First-principles data

Crystal & Symmetry & Functional & Calculated electronic band gap [eV] \\
\hline
Sc2RuTe2 & I-42d & r2SCAN meta-GGA & 0.00 \\
MnO3Zr & R3c & HSE06 hybrid DFT & 4.54 \\